First-principles data

With PBEsol, we obtain for L12 FePd3 (Pm-3m) (+2.4% biaxial strain in the (110) plane) a density of 10.80 g/cm³, a mean distance to the nearest neighbour of 2.658 Å, a shortest distance from Fe to its first shell of neighbours of 2.658 Å, a longest distance from Fe to its first shell of neighbours of 2.770 Å and a strain normal to the (110) plane of -1.744 %.
Calculations on a two-dimensional (2D) nanosheet of ordered In0.5Ga0.5O with PBE+D3(BJ) (remark: doubtful: it includes the strain energy of another functional's geometry) yield a formation energy of -1.1 eV per atom.
Calculations on MoTiN (F222, no. 22) with r²SCAN yield a volume of 12 Å³ per atom.
Calculations on ordered Mn3In0.5Ga0.5C (P4/mmm, no. 123) (biaxially strained by +3% in the (001) plane) with AM05 yield a density of states within about 0.2 eV of the Fermi level of 0.958 states/eV per atom, a spin polarisation near the Fermi level of -41.86 % and a largest spin moment on one atom of 2.209 μB.